At the PBEsol+SOC level, TiVAl2 (110) (space group P4/mmm) (3.8 Å film) shows a work function of 4.16 eV.
At the r2SCAN level, the (001) surface plane of padmaite (PdBiSe) (6.4 Å film) shows an ionization energy of 4.75 eV.
According to HSE06, Ta2NbB4 (space group P1) has a density of states within about 0.4 eV of the Fermi level of 0.234 states/eV per atom and an energy of mixing from Ta3B4 and Nb3B4 in the Immm structure of -5.723 meV/atom.
At the HSE06 level, the point defect Al_Ga in Zr5Co2Ga (space group I4/mcm) (1 in 4) shows a density of states within about 0.4 eV of the Fermi level of 0.659 states/eV per atom.
According to TASK, a nanosheet of AcFBrI (space group R3m) (3 layers) (remark: doubtful) has an ionization energy of 6.80 eV.
According to r2SCAN, CsBrF6 (11-20) (space group R-3m) (14.4 Å film) has a mean distance to the nearest neighbour of 2.045 Å, a distance between the film's outermost nuclei of 14.28 Å and a shortest distance between two atoms of 1.871 Å.
According to HSE06, SrRuGe3 (space group P63/mmc) (remark: doubtful: it includes the strain energy of another functional's geometry) has a formation energy of -0.46 eV/atom.
At the HSE06 level, a slab cut parallel to the (010) plane of Mg5Rh6Bi (about 13 Å thick ({110} on the underlying cubic axes), with Cd for the outermost Mg) shows a work function of 4.48 eV.